Calculated properties

According to vdW-DF-cx, a (110) slab of PdNiZnIn [No. 216] (4.3 Å film) (remark: doubtful: it includes the strain energy of another functional's geometry) has a surface energy of 1.31 J/m².

At the r2SCAN+rVV10 level, the (110) surface of Ta4Mn [I4/m] (10.2 Å film) shows a surface energy of 3.17 J/m².

When GeO2 (P42/mnm) is measured, a = 4.395, c = 2.852 Å (argutite (tetragonal)). According to HSE06, rutile GeO2 [P42/mnm] has a lattice constant a of 4.409 Å and a lattice constant c of 2.862 Å.

At the HSE06 level, a (110) slab of FePd2Cu [No. 123] (3.8 Å film) shows a net magnetic moment of 0.99 μB per atom.